r2SCAN+U run on YIn11Mo12O48 (space group Cmmm) finished: V/N = 12 A^3/atom